SrₓPb₁₋ₓSnO₃ (x = 0.5)/SrSnO₃ interface, pseudomorphic on Sr₀.₅Pb₀.₅SnO₃(001) by a dielectric-dependent hybrid + spin-orbit coupling → valence band lineup (Sr₀.₅Pb₀.₅SnO₃ measured from SrSnO₃) 1.061 eV, theoretical energy gap of Sr₀.₅Pb₀.₅SnO₃ 3.290 eV, theoretical energy gap of SrSnO₃ 4.224 eV
film of Rh (111) on TiSi (210) (FeB type) by r²SCAN+rVV10 → metal–substrate distance 1.69 angstrom
Fm-3m Ir(111) on C2/c Nb2O5(100) by r²SCAN+rVV10 → minimum distance across the interface d_min 2.04 angstrom, interface dipole barrier -0.12 eV
interstitial chlorine at a graded SiO₂/Si(001) interface, 1.69×10¹⁴ cm⁻² by r2SCAN (remark: another sort of site lies lower; a lone dopant may differ; an idealized interface; this method failed its lab check) → ΔE_seg (bulk Si → interface) -2.32 eV, ΔV_dopant (electron energy, SiO₂ − Si) -0.34 eV